Relaxed structures from a DFT study of the reaction O-H* + SiH3(NiPr2) → O-SiH3* + HNiPr2 (first ligand exchange) on hydroxylated monoclinic ZrO2(001), with 7.5 bridging OH per nm²

They can include metastable forms, forms that only their symmetry keeps from distorting, and reference structures, such as a clean host or a free molecule. Many lattices were held, and may come from another functional. Learned potentials proposed many of the starting structures, and made any amorphous part.

A slab (6 C, 33 H, 1 N, 72 O, 1 Si and 32 Zr atoms), relaxed in r2SCAN+rVV10 with the first 36 atoms held:
145
Lattice="10.2553 0 0 0 10.4642 0 0 0 30" pbc="T T F"
H 3.344 1.965 6.001
H 8.471 1.965 6.001
H 3.344 7.197 6
H 8.47 7.197 6.002
O 3.894 1.322 6.456
O 9.021 1.323 6.457
O 3.893 6.554 6.456
O 9.021 6.554 6.457
H 0.603 0.282 6.557
H 5.73 0.278 6.562
H 0.602 5.511 6.561
H 5.73 5.51 6.561
O 4.349 3.903 6.783
O 9.478 3.904 6.783
O 4.349 9.136 6.783
O 9.477 9.136 6.783
O 1.222 0.825 7.076
O 6.349 0.824 7.077
O 1.222 6.057 7.077
O 6.349 6.056 7.077
Zr 3.026 5.014 7.702
Zr 8.153 5.014 7.702
Zr 3.026 10.246 7.702
Zr 8.154 10.246 7.702
Zr 5.121 2.435 7.93
Zr 10.249 2.435 7.93
Zr 5.122 7.667 7.93
Zr 10.249 7.667 7.93
O 1.74 3.493 8.247
O 6.868 3.492 8.246
O 1.74 8.725 8.247
O 6.868 8.724 8.246
O 3.649 1.244 9.036
O 8.777 1.244 9.037
O 3.649 6.476 9.036
O 8.777 6.476 9.037
O 4.072 3.924 9.334
O 9.199 3.924 9.331
O 4.076 9.158 9.336
O 9.196 9.159 9.34
O 5.991 1.637 9.846
O 0.858 6.882 9.849
O 5.988 6.872 9.843
O 0.853 1.649 9.858
Zr 2.503 2.796 10.238
Zr 7.633 2.795 10.239
Zr 2.503 8.033 10.239
Zr 7.624 8.034 10.241
Zr 4.772 0.218 10.68
Zr 9.889 0.218 10.683
Zr 4.757 5.453 10.671
Zr 9.895 5.45 10.667
O 1.33 4.295 10.975
O 6.441 4.276 10.989
O 1.328 9.532 10.978
O 6.452 9.517 11.007
O 3.194 1.331 11.634
O 3.189 6.566 11.628
O 8.317 6.565 11.624
O 8.311 1.334 11.656
O 3.664 3.87 11.917
O 8.795 3.866 11.897
O 3.672 9.105 11.916
O 8.793 9.109 11.925
O 0.387 0.894 12.59
O 5.54 0.924 12.58
O 0.39 6.128 12.571
O 5.535 6.157 12.555
Zr 7.236 5.006 12.844
Zr 2.094 4.985 12.87
Zr 2.101 10.216 12.875
Zr 7.242 10.227 12.904
Zr 4.332 2.407 13.31
Zr 9.474 2.419 13.321
Zr 4.359 7.653 13.31
Zr 9.487 7.657 13.312
O 0.895 3.516 13.649
O 0.923 8.729 13.634
O 5.99 3.572 13.695
O 6.039 8.768 13.682
O 2.758 1.285 14.229
O 2.78 6.515 14.217
O 7.899 6.534 14.216
O 7.881 1.303 14.309
O 8.339 4.001 14.44
O 3.214 3.969 14.501
O 3.232 9.205 14.492
O 8.389 9.222 14.521
O 5.064 1.761 15.318
O 10.187 1.806 15.338
O 5.079 6.987 15.318
O 10.201 7.007 15.315
Zr 6.806 2.838 15.549
Zr 1.725 2.785 15.619
Zr 1.736 7.986 15.585
Zr 6.868 7.985 15.602
Zr 8.938 5.438 15.833
Zr 3.789 0.207 15.865
Zr 9.006 0.224 15.916
Zr 3.81 5.44 15.855
O 0.568 4.489 16.327
O 0.607 9.701 16.254
O 5.637 4.444 16.428
O 5.604 9.618 16.404
H 6.228 10.295 16.742
O 2.474 1.327 16.802
H 1.175 5.118 16.773
H 6.291 5.095 16.783
O 2.46 6.522 16.787
O 7.528 6.454 16.77
O 7.37 1.231 16.88
O 8.15 3.781 16.904
H 1.149 10.233 16.867
O 8.145 9.04 16.984
O 2.979 3.88 17.091
O 2.946 9.099 17.077
H 3.537 3.213 17.505
H 3.502 8.465 17.54
H 9.308 0.728 17.868
H 8.281 3.473 17.862
H 8.066 8.975 17.943
H 0.121 2.46 18.235
Si 7.783 1.221 18.548
H 9.889 4.904 18.937
H 6.379 1.614 18.958
H 1.297 4.311 19.056
C 10.082 2.75 19.249
H 7.83 10.352 19.246
N 8.599 2.612 19.273
H 7.236 4.99 19.34
H 6.022 3.713 19.528
C 0.286 4.194 19.456
H 0.253 0.773 20.034
C 6.845 4.233 20.026
H 1.618 1.901 20.109
C 0.533 1.814 20.221
C 7.938 3.255 20.452
H 0.315 4.477 20.512
H 8.718 3.847 20.937
H 6.44 4.745 20.904
H 6.579 1.69 21.135
H 0.278 2.063 21.256
C 7.434 2.263 21.501
H 8.221 1.562 21.789
H 7.114 2.802 22.398

A slab (6 C, 33 H, 1 N, 72 O, 1 Si and 32 Zr atoms), relaxed in r2SCAN+rVV10 with the first 36 atoms held:
145
Lattice="10.2553 0 0 0 10.4642 0 0 0 30" pbc="T T F"
H 3.344 1.965 6.001
H 8.471 1.965 6.001
H 3.344 7.197 6
H 8.47 7.197 6.002
O 3.894 1.322 6.456
O 9.021 1.323 6.457
O 3.893 6.554 6.456
O 9.021 6.554 6.457
H 0.603 0.282 6.557
H 5.73 0.278 6.562
H 0.602 5.511 6.561
H 5.73 5.51 6.561
O 4.349 3.903 6.783
O 9.478 3.904 6.783
O 4.349 9.136 6.783
O 9.477 9.136 6.783
O 1.222 0.825 7.076
O 6.349 0.824 7.077
O 1.222 6.057 7.077
O 6.349 6.056 7.077
Zr 3.026 5.014 7.702
Zr 8.153 5.014 7.702
Zr 3.026 10.246 7.702
Zr 8.154 10.246 7.702
Zr 5.121 2.435 7.93
Zr 10.249 2.435 7.93
Zr 5.122 7.667 7.93
Zr 10.249 7.667 7.93
O 1.74 3.493 8.247
O 6.868 3.492 8.246
O 1.74 8.725 8.247
O 6.868 8.724 8.246
O 3.649 1.244 9.036
O 8.777 1.244 9.037
O 3.649 6.476 9.036
O 8.777 6.476 9.037
O 4.07 3.924 9.335
O 9.201 3.924 9.329
O 4.073 9.156 9.341
O 9.195 9.154 9.343
O 0.862 1.634 9.84
O 5.993 1.636 9.847
O 0.865 6.87 9.838
O 5.988 6.874 9.843
Zr 2.5 2.795 10.236
Zr 7.632 2.8 10.239
Zr 2.501 8.028 10.241
Zr 7.624 8.033 10.246
Zr 4.774 0.217 10.681
Zr 9.89 0.218 10.676
Zr 4.755 5.456 10.672
Zr 9.893 5.453 10.669
O 1.315 4.282 10.989
O 6.441 4.287 10.98
O 1.315 9.505 10.997
O 6.449 9.507 11.017
O 3.197 1.33 11.628
O 8.317 1.33 11.647
O 3.188 6.569 11.63
O 8.314 6.565 11.633
O 3.654 3.876 11.912
O 8.793 3.872 11.889
O 3.67 9.107 11.93
O 8.793 9.105 11.945
O 0.418 0.927 12.542
O 5.542 0.92 12.576
O 0.402 6.163 12.56
O 5.532 6.168 12.559
Zr 7.235 5.014 12.843
Zr 2.093 4.997 12.872
Zr 2.09 10.21 12.879
Zr 7.244 10.221 12.912
Zr 4.328 2.404 13.294
Zr 9.485 2.411 13.301
Zr 9.471 7.644 13.343
Zr 4.367 7.662 13.324
O 0.869 3.57 13.686
O 5.981 3.573 13.657
O 0.884 8.768 13.701
O 6.039 8.776 13.715
O 2.755 1.285 14.218
O 2.787 6.527 14.226
O 7.889 6.528 14.244
O 7.895 1.308 14.282
O 8.332 3.997 14.421
O 3.209 3.974 14.498
O 3.216 9.203 14.507
O 8.38 9.236 14.561
O 10.245 1.721 15.233
O 5.044 1.769 15.295
O 10.208 6.941 15.331
O 5.095 7.001 15.348
Zr 6.797 2.841 15.517
Zr 1.735 2.77 15.61
Zr 1.705 7.993 15.611
Zr 6.892 7.995 15.64
Zr 3.819 5.449 15.849
Zr 3.808 0.201 15.857
Zr 8.944 5.343 15.871
Zr 8.955 0.29 15.953
O 0.564 4.447 16.443
O 5.673 4.475 16.396
O 0.5 9.637 16.417
O 5.629 9.632 16.423
O 2.476 1.307 16.788
O 7.352 1.285 16.837
H 1.202 5.114 16.785
H 6.31 5.09 16.823
O 2.448 6.507 16.789
O 7.63 6.47 16.82
O 8.213 3.597 16.921
H 1.102 10.192 16.948
H 6.228 10.245 16.899
O 3.026 3.866 17.075
O 2.944 9.098 17.083
O 8.087 9.129 17.119
H 3.626 3.21 17.445
H 3.508 8.455 17.522
H 9.503 1.58 17.61
H 8.66 8.517 17.59
Si 8.096 2.235 18.178
H 0.7 2.781 18.503
H 6.79 2.845 18.654
H 9.209 4.263 18.772
H 8.106 1.117 19.196
H 1.064 5.14 19.237
N 9.206 3.443 19.378
C 0.409 3.082 19.511
H 6.864 4.81 19.667
H 2.31 4.033 19.781
C 1.254 4.287 19.896
H 8.226 5.919 19.902
H 10.245 1.058 20.153
H 1.669 1.583 20.358
C 0.627 1.899 20.434
C 7.662 5.097 20.356
C 8.557 3.904 20.663
H 6.911 2.502 20.84
H 1.095 4.6 20.932
H 9.37 4.247 21.313
H 7.208 5.469 21.278
C 7.795 2.81 21.397
H 0.432 2.159 21.479
H 8.407 1.927 21.577
H 7.477 3.209 22.365

A slab (6 C, 33 H, 1 N, 72 O, 1 Si and 32 Zr atoms), relaxed in r2SCAN+rVV10 with the first 36 atoms held:
145
Lattice="10.2553 0 0 0 10.4642 0 0 0 30" pbc="T T F"
H 3.344 1.965 6.001
H 8.471 1.965 6.001
H 3.344 7.197 6
H 8.47 7.197 6.002
O 3.894 1.322 6.456
O 9.021 1.323 6.457
O 3.893 6.554 6.456
O 9.021 6.554 6.457
H 0.603 0.282 6.557
H 5.73 0.278 6.562
H 0.602 5.511 6.561
H 5.73 5.51 6.561
O 4.349 3.903 6.783
O 9.478 3.904 6.783
O 4.349 9.136 6.783
O 9.477 9.136 6.783
O 1.222 0.825 7.076
O 6.349 0.824 7.077
O 1.222 6.057 7.077
O 6.349 6.056 7.077
Zr 3.026 5.014 7.702
Zr 8.153 5.014 7.702
Zr 3.026 10.246 7.702
Zr 8.154 10.246 7.702
Zr 5.121 2.435 7.93
Zr 10.249 2.435 7.93
Zr 5.122 7.667 7.93
Zr 10.249 7.667 7.93
O 1.74 3.493 8.247
O 6.868 3.492 8.246
O 1.74 8.725 8.247
O 6.868 8.724 8.246
O 3.649 1.244 9.036
O 8.777 1.244 9.037
O 3.649 6.476 9.036
O 8.777 6.476 9.037
O 4.069 3.924 9.335
O 9.201 3.923 9.33
O 4.072 9.156 9.341
O 9.195 9.155 9.343
O 0.864 1.631 9.838
O 5.992 1.637 9.848
O 0.867 6.867 9.835
O 5.988 6.874 9.843
Zr 2.499 2.795 10.236
Zr 7.632 2.801 10.24
Zr 2.5 8.028 10.241
Zr 7.624 8.033 10.246
Zr 4.773 0.218 10.681
Zr 9.89 0.22 10.676
Zr 4.755 5.456 10.671
Zr 9.893 5.454 10.67
O 1.311 4.275 10.994
O 6.441 4.287 10.98
O 1.312 9.504 10.999
O 6.449 9.508 11.017
O 3.197 1.331 11.629
O 8.316 1.331 11.649
O 3.188 6.569 11.627
O 8.314 6.566 11.632
O 3.654 3.877 11.913
O 8.792 3.874 11.893
O 3.667 9.109 11.93
O 8.793 9.106 11.944
O 0.42 0.935 12.54
O 5.542 0.92 12.577
O 0.405 6.168 12.554
O 5.532 6.17 12.558
Zr 7.234 5.015 12.846
Zr 2.092 4.998 12.872
Zr 2.088 10.21 12.879
Zr 7.244 10.221 12.911
Zr 4.328 2.405 13.295
Zr 9.485 2.414 13.306
Zr 9.47 7.643 13.34
Zr 4.366 7.663 13.321
O 0.859 3.587 13.703
O 5.979 3.576 13.66
O 0.883 8.768 13.702
O 6.038 8.778 13.713
O 2.754 1.286 14.219
O 2.789 6.527 14.221
O 7.892 6.529 14.242
O 7.893 1.309 14.287
O 8.328 3.999 14.428
O 3.206 3.974 14.494
O 3.216 9.203 14.507
O 8.38 9.232 14.557
O 10.247 1.72 15.232
O 5.043 1.771 15.298
O 10.217 6.927 15.329
O 5.099 7 15.343
Zr 6.799 2.842 15.523
Zr 1.735 2.772 15.615
Zr 1.705 7.991 15.608
Zr 6.893 7.994 15.634
Zr 3.826 5.449 15.844
Zr 3.806 0.202 15.856
Zr 8.949 5.339 15.881
Zr 8.948 0.292 15.953
O 5.682 4.476 16.404
O 0.493 9.629 16.411
O 5.626 9.631 16.418
O 0.563 4.437 16.495
O 2.474 1.307 16.79
H 1.211 5.112 16.804
H 6.319 5.1 16.821
O 2.455 6.504 16.785
O 7.627 6.466 16.813
O 7.344 1.295 16.851
O 8.238 3.585 16.923
H 6.222 10.238 16.904
H 1.092 10.178 16.951
O 3.041 3.865 17.064
O 2.936 9.101 17.085
O 8.079 9.129 17.116
H 3.639 3.219 17.452
H 3.501 8.459 17.524
H 9.508 1.52 17.575
H 8.648 8.523 17.599
Si 8.139 2.225 18.179
H 0.825 2.299 18.554
H 9.644 4.053 18.644
H 6.891 2.894 18.716
H 8.125 1.097 19.188
N 9.444 3.308 19.313
H 1.588 4.58 19.261
H 7.283 4.981 19.422
C 0.546 2.684 19.538
H 8.772 5.93 19.542
H 2.577 3.266 19.876
C 1.586 3.722 19.939
C 8.115 5.239 20.081
H 9.987 0.804 20.25
H 1.484 0.997 20.439
C 0.522 1.512 20.502
C 8.862 3.99 20.527
H 7.076 2.797 20.826
H 1.454 4.073 20.967
H 7.72 5.767 20.952
H 9.711 4.307 21.142
C 7.978 3.081 21.368
H 0.393 1.842 21.537
H 8.49 2.171 21.676
H 7.684 3.627 22.269

A slab (6 C, 33 H, 1 N, 72 O, 1 Si and 32 Zr atoms), relaxed in r2SCAN+rVV10 with the first 36 atoms held:
145
Lattice="10.2553 0 0 0 10.4642 0 0 0 30" pbc="T T F"
H 3.344 1.965 6.001
H 8.471 1.965 6.001
H 3.344 7.197 6
H 8.47 7.197 6.002
O 3.894 1.322 6.456
O 9.021 1.323 6.457
O 3.893 6.554 6.456
O 9.021 6.554 6.457
H 0.603 0.282 6.557
H 5.73 0.278 6.562
H 0.602 5.511 6.561
H 5.73 5.51 6.561
O 4.349 3.903 6.783
O 9.478 3.904 6.783
O 4.349 9.136 6.783
O 9.477 9.136 6.783
O 1.222 0.825 7.076
O 6.349 0.824 7.077
O 1.222 6.057 7.077
O 6.349 6.056 7.077
Zr 3.026 5.014 7.702
Zr 8.153 5.014 7.702
Zr 3.026 10.246 7.702
Zr 8.154 10.246 7.702
Zr 5.121 2.435 7.93
Zr 10.249 2.435 7.93
Zr 5.122 7.667 7.93
Zr 10.249 7.667 7.93
O 1.74 3.493 8.247
O 6.868 3.492 8.246
O 1.74 8.725 8.247
O 6.868 8.724 8.246
O 3.649 1.244 9.036
O 8.777 1.244 9.037
O 3.649 6.476 9.036
O 8.777 6.476 9.037
O 4.07 3.924 9.335
O 9.201 3.923 9.33
O 4.073 9.156 9.341
O 9.195 9.154 9.342
O 0.863 1.632 9.838
O 5.993 1.636 9.848
O 0.866 6.869 9.836
O 5.988 6.874 9.843
Zr 2.499 2.796 10.235
Zr 7.631 2.802 10.24
Zr 2.501 8.027 10.24
Zr 7.623 8.033 10.246
Zr 4.774 0.217 10.681
Zr 9.89 0.219 10.674
Zr 4.756 5.456 10.672
Zr 9.893 5.455 10.67
O 1.314 4.282 10.988
O 6.441 4.288 10.982
O 1.312 9.502 10.998
O 6.448 9.507 11.018
O 3.199 1.331 11.628
O 8.316 1.332 11.649
O 3.189 6.57 11.629
O 8.313 6.568 11.634
O 3.655 3.877 11.913
O 8.791 3.876 11.894
O 3.667 9.109 11.929
O 8.793 9.106 11.943
O 0.42 0.931 12.534
O 5.544 0.921 12.576
O 0.401 6.165 12.559
O 5.533 6.169 12.56
Zr 7.236 5.016 12.848
Zr 2.091 4.996 12.872
Zr 2.087 10.208 12.877
Zr 7.244 10.222 12.913
Zr 4.331 2.405 13.291
Zr 9.485 2.411 13.3
Zr 9.468 7.646 13.342
Zr 4.363 7.661 13.323
O 0.869 3.572 13.683
O 5.985 3.573 13.659
O 0.881 8.766 13.703
O 6.033 8.781 13.716
O 2.762 1.282 14.215
O 2.783 6.524 14.224
O 7.892 6.529 14.244
O 7.892 1.311 14.288
O 8.334 4.002 14.436
O 3.21 3.97 14.498
O 3.213 9.2 14.506
O 8.378 9.235 14.554
O 0.001 1.709 15.206
O 5.048 1.769 15.299
O 10.208 6.933 15.342
O 5.089 7.003 15.343
Zr 6.796 2.844 15.524
Zr 1.742 2.757 15.603
Zr 1.701 7.993 15.614
Zr 6.888 7.998 15.633
Zr 3.817 5.449 15.846
Zr 3.812 0.196 15.854
Zr 8.941 5.348 15.888
Zr 8.957 0.3 15.956
O 5.669 4.473 16.401
O 0.503 9.642 16.413
O 5.632 9.635 16.429
O 0.566 4.41 16.453
O 2.48 1.3 16.786
H 1.2 5.088 16.783
H 6.305 5.105 16.806
O 2.443 6.502 16.789
O 7.588 6.465 16.805
O 7.363 1.312 16.859
O 8.217 3.614 16.943
H 1.109 10.204 16.934
H 6.229 10.236 16.92
O 3.029 3.864 17.078
O 2.944 9.095 17.084
O 8.089 9.129 17.109
H 3.651 3.221 17.436
H 9.552 1.579 17.523
H 3.51 8.452 17.522
H 8.64 8.538 17.63
Si 8.156 2.27 18.171
H 10.156 3.57 18.414
H 9.406 6.075 18.395
H 6.903 2.863 18.762
H 0.765 5.589 19.004
H 8.241 1.119 19.15
H 2.043 3.131 19.225
N 9.585 3.305 19.223
H 7.313 5.058 19.336
C 9.981 5.782 19.282
H 0.221 1.449 19.39
H 9.965 6.65 19.948
C 0.18 2.347 20.015
C 9.329 4.596 19.981
C 1.596 2.874 20.189
C 7.861 4.864 20.26
H 2.218 2.105 20.655
H 1.629 3.758 20.834
H 7.386 4.025 20.77
H 9.835 4.477 20.942
H 7.787 5.749 20.9
H 8.739 1.69 21.192
C 9.782 1.978 21.337
H 0.056 1.124 21.767
H 9.834 2.789 22.069

A slab (6 C, 33 H, 1 N, 72 O, 1 Si and 32 Zr atoms), relaxed in r2SCAN+rVV10 with the first 36 atoms held:
145
Lattice="10.2553 0 0 0 10.4642 0 0 0 30" pbc="T T F"
H 3.344 1.965 6.001
H 8.471 1.965 6.001
H 3.344 7.197 6
H 8.47 7.197 6.002
O 3.894 1.322 6.456
O 9.021 1.323 6.457
O 3.893 6.554 6.456
O 9.021 6.554 6.457
H 0.603 0.282 6.557
H 5.73 0.278 6.562
H 0.602 5.511 6.561
H 5.73 5.51 6.561
O 4.349 3.903 6.783
O 9.478 3.904 6.783
O 4.349 9.136 6.783
O 9.477 9.136 6.783
O 1.222 0.825 7.076
O 6.349 0.824 7.077
O 1.222 6.057 7.077
O 6.349 6.056 7.077
Zr 3.026 5.014 7.702
Zr 8.153 5.014 7.702
Zr 3.026 10.246 7.702
Zr 8.154 10.246 7.702
Zr 5.121 2.435 7.93
Zr 10.249 2.435 7.93
Zr 5.122 7.667 7.93
Zr 10.249 7.667 7.93
O 1.74 3.493 8.247
O 6.868 3.492 8.246
O 1.74 8.725 8.247
O 6.868 8.724 8.246
O 3.649 1.244 9.036
O 8.777 1.244 9.037
O 3.649 6.476 9.036
O 8.777 6.476 9.037
O 4.072 3.923 9.335
O 9.197 3.922 9.337
O 4.077 9.158 9.333
O 9.195 9.158 9.342
O 5.992 1.639 9.847
O 0.858 6.88 9.848
O 5.988 6.873 9.84
O 0.853 1.65 9.853
Zr 2.503 2.793 10.236
Zr 7.632 2.796 10.246
Zr 2.502 8.035 10.236
Zr 7.62 8.04 10.244
Zr 4.775 0.217 10.681
Zr 9.888 0.22 10.681
Zr 4.76 5.454 10.668
Zr 9.89 5.453 10.67
O 1.325 4.29 10.973
O 6.443 4.279 10.989
O 1.33 9.541 10.967
O 6.453 9.521 11.012
O 3.194 1.332 11.636
O 3.192 6.566 11.621
O 8.314 6.572 11.625
O 8.311 1.334 11.66
O 3.662 3.867 11.92
O 8.788 3.868 11.922
O 3.67 9.107 11.903
O 8.792 9.119 11.932
O 5.544 6.164 12.545
O 0.393 0.9 12.583
O 5.535 0.927 12.582
O 0.384 6.127 12.564
Zr 2.079 4.975 12.862
Zr 7.236 5.003 12.854
Zr 2.1 10.216 12.868
Zr 7.249 10.244 12.926
Zr 4.333 2.408 13.309
Zr 9.466 2.397 13.343
Zr 4.357 7.651 13.289
Zr 9.473 7.663 13.306
O 0.938 8.699 13.592
O 0.879 3.536 13.668
O 5.985 3.579 13.691
O 6.024 8.784 13.681
O 2.764 1.288 14.235
O 2.785 6.499 14.197
O 7.89 6.531 14.213
O 7.848 1.317 14.309
O 3.206 3.956 14.511
O 8.335 3.999 14.501
O 3.243 9.202 14.474
O 8.385 9.218 14.547
O 5.098 1.756 15.346
O 10.206 1.79 15.298
O 5.06 6.988 15.297
O 10.204 6.992 15.301
Zr 1.762 7.961 15.529
Zr 1.702 2.79 15.63
Zr 6.813 2.841 15.554
Zr 6.834 8.011 15.578
Zr 3.817 5.425 15.842
Zr 8.921 5.476 15.848
Zr 3.763 0.218 15.866
Zr 9.053 0.193 16.025
O 0.675 9.678 16.109
O 0.544 4.507 16.384
O 5.647 4.456 16.431
O 5.559 9.627 16.429
H 1.19 5.189 16.689
O 2.52 1.376 16.817
H 6.29 5.116 16.785
O 2.446 6.494 16.766
O 7.496 6.506 16.754
O 7.733 1.565 16.974
O 7.96 9.103 17.037
H 1.025 10.02 16.951
H 6.185 10.091 17.006
O 2.977 3.905 17.113
O 8.119 3.944 17.099
O 2.915 9.082 17.067
H 3.528 3.199 17.468
H 3.499 8.46 17.511
H 9.972 2.239 17.814
H 9.631 0.151 17.851
H 8.192 8.84 17.928
Si 8.593 2.679 18.035
H 9.412 6.656 18.205
H 0.224 4.302 18.529
H 0.769 6.476 18.952
H 7.427 5.398 19.147
C 9.951 6.548 19.155
H 7.875 2.367 19.286
N 9.87 4.068 19.315
H 0.627 2.293 19.628
H 2.318 4.104 19.587
H 9.774 7.476 19.707
C 9.434 5.353 19.946
C 7.924 5.397 20.12
C 0.445 3.206 20.21
C 1.799 3.84 20.513
H 7.569 4.537 20.693
H 7.635 6.306 20.655
H 9.896 5.404 20.939
H 2.426 3.136 21.068
H 1.697 4.742 21.125
H 8.985 2.369 21.25
C 9.953 2.817 21.477
H 0.289 2.085 22.031
H 9.794 3.674 22.138

A slab (6 C, 33 H, 1 N, 72 O, 1 Si and 32 Zr atoms), relaxed in r2SCAN+rVV10 with the first 36 atoms held:
145
Lattice="10.2553 0 0 0 10.4642 0 0 0 30" pbc="T T F"
H 3.344 1.965 6.001
H 8.471 1.965 6.001
H 3.344 7.197 6
H 8.47 7.197 6.002
O 3.894 1.322 6.456
O 9.021 1.323 6.457
O 3.893 6.554 6.456
O 9.021 6.554 6.457
H 0.603 0.282 6.557
H 5.73 0.278 6.562
H 0.602 5.511 6.561
H 5.73 5.51 6.561
O 4.349 3.903 6.783
O 9.478 3.904 6.783
O 4.349 9.136 6.783
O 9.477 9.136 6.783
O 1.222 0.825 7.076
O 6.349 0.824 7.077
O 1.222 6.057 7.077
O 6.349 6.056 7.077
Zr 3.026 5.014 7.702
Zr 8.153 5.014 7.702
Zr 3.026 10.246 7.702
Zr 8.154 10.246 7.702
Zr 5.121 2.435 7.93
Zr 10.249 2.435 7.93
Zr 5.122 7.667 7.93
Zr 10.249 7.667 7.93
O 1.74 3.493 8.247
O 6.868 3.492 8.246
O 1.74 8.725 8.247
O 6.868 8.724 8.246
O 3.649 1.244 9.036
O 8.777 1.244 9.037
O 3.649 6.476 9.036
O 8.777 6.476 9.037
O 4.071 3.923 9.335
O 9.197 3.922 9.337
O 4.077 9.158 9.333
O 9.195 9.158 9.342
O 5.992 1.639 9.847
O 0.858 6.88 9.848
O 5.988 6.873 9.84
O 0.853 1.649 9.853
Zr 2.502 2.792 10.236
Zr 7.632 2.796 10.246
Zr 2.501 8.035 10.236
Zr 7.62 8.041 10.244
Zr 4.775 0.217 10.681
Zr 9.888 0.221 10.682
Zr 4.76 5.454 10.668
Zr 9.89 5.453 10.67
O 1.324 4.289 10.974
O 6.443 4.279 10.988
O 1.329 9.54 10.968
O 6.452 9.522 11.011
O 3.193 1.331 11.636
O 3.192 6.566 11.62
O 8.313 6.572 11.625
O 8.311 1.334 11.66
O 3.661 3.867 11.92
O 8.787 3.868 11.922
O 3.669 9.107 11.903
O 8.791 9.119 11.932
O 5.543 6.163 12.545
O 0.393 0.901 12.583
O 5.534 0.927 12.583
O 0.383 6.128 12.564
Zr 2.078 4.975 12.862
Zr 7.235 5.003 12.854
Zr 2.1 10.216 12.869
Zr 7.248 10.244 12.926
Zr 4.332 2.408 13.31
Zr 9.466 2.396 13.344
Zr 4.355 7.651 13.289
Zr 9.472 7.663 13.306
O 0.936 8.701 13.594
O 0.877 3.537 13.669
O 5.985 3.578 13.691
O 6.022 8.784 13.68
O 2.762 1.288 14.236
O 2.782 6.499 14.197
O 7.888 6.531 14.212
O 7.847 1.318 14.31
O 3.204 3.956 14.511
O 8.334 3.999 14.503
O 3.242 9.202 14.475
O 8.384 9.218 14.547
O 5.097 1.756 15.347
O 10.205 1.79 15.298
O 5.056 6.99 15.297
O 10.201 6.992 15.302
Zr 1.76 7.961 15.53
Zr 1.7 2.791 15.631
Zr 6.813 2.841 15.556
Zr 6.831 8.012 15.577
Zr 3.815 5.425 15.841
Zr 8.917 5.476 15.848
Zr 3.76 0.218 15.867
Zr 9.052 0.194 16.027
O 0.675 9.678 16.111
O 0.541 4.508 16.388
O 5.646 4.457 16.429
O 5.556 9.628 16.431
H 1.189 5.191 16.689
O 2.518 1.377 16.818
H 6.289 5.121 16.777
O 2.443 6.492 16.765
O 7.486 6.502 16.75
O 7.731 1.565 16.975
O 7.963 9.1 17.033
H 1.021 10.015 16.957
H 6.186 10.101 16.996
O 2.977 3.906 17.114
O 8.118 3.943 17.1
O 2.916 9.08 17.067
H 3.527 3.199 17.468
H 3.502 8.457 17.507
H 9.971 2.235 17.816
H 9.627 0.147 17.855
H 8.17 8.856 17.936
Si 8.593 2.68 18.039
H 9.361 6.662 18.207
H 0.199 4.315 18.516
H 0.723 6.493 18.949
H 7.395 5.37 19.14
C 9.905 6.554 19.154
H 7.874 2.358 19.288
N 9.854 4.071 19.307
H 0.648 2.317 19.615
H 2.303 4.161 19.56
H 9.72 7.477 19.711
C 9.402 5.35 19.941
C 7.891 5.377 20.113
C 0.452 3.226 20.197
C 1.795 3.889 20.49
H 7.592 6.286 20.644
H 7.544 4.516 20.69
H 9.861 5.403 20.934
H 2.44 3.2 21.043
H 1.677 4.791 21.099
H 9.013 2.364 21.25
C 9.977 2.825 21.47
H 0.328 2.099 22.017
H 9.812 3.678 22.134
